When Ga5AlP6 [C222, no. 21] is calculated with r2SCAN0, the average volume per atom is 20.1 Å³ per atom. We ran GGA-PBEsol on YScCu2Ga2 [P-3m1, no. 164] (at 9 GPa) and found that its lowest Γ-point phonon frequency excluding acoustic modes (imaginary reported as negative) is 94.99 cm⁻¹. When RuRh2 [Immm, no. 71] is calculated with GGA-PBEsol, the B_0 is 314 GPa. When AgSn2Te3 [Immm] is calculated with HSE03, the lowest Γ-point phonon frequency excluding acoustic modes (imaginary reported as negative) is 37.89 cm⁻¹. We ran BLYP on CaYPt4In2 [P-6m2] and found that its average volume per atom is 21.9 Å³ per atom. When InB3As2SbP [Pm] is calculated with PET-MAD-S 1.6 (machine-learned potential), the enthalpy of formation is 0.22 eV atom⁻¹. We ran BEEF-vdW on TaVCrRu [P4mm] and found that its density of states N(E) averaged over approximately E_F ± 0.2 eV is 0.462 states/eV per atom and its mean carrier speed at the Fermi energy is 3.306 10⁵ m/s. As measured, TaAl3 (I4/mmm) has a band gap of 0 eV (metallic, no gap). When D022 TaAl3 is calculated with optB86b-vdW, the theoretical E_g is 0.00 eV.